- Tm₂S₃ (dithulium trisulfide) in Fddd, orthorhombic: HSE06 (remark: 4f moments left out) net magnetic moment 0.0 μB per atom
- CrCsP in P2₁/m, monoclinic: r2SCAN+rVV10 density 3.35 g/cm³, energy above competing phases 76 meV/atom, cohesive energy 3.09 eV/atom, states at Fermi level 0.30 per eV per atom